When rhombohedral BaHf$_2$O$_6$Sr (space group R3) is calculated with HSE06, the calculated band gap is 6.09 eV.
When Sc2RuAgC (space group P4/mmm) is calculated with PBEsol, the calculated band gap is 0.00 eV.
When monoclinic AlB$_3$Sb$_4$ (space group Pm) is calculated with PBEsol, the calculated band gap is 0.00 eV.
When AlNbO4 (space group Pnc2) is calculated with r2SCAN+D3(BJ)-ATM, the calculated band gap is 3.56 eV.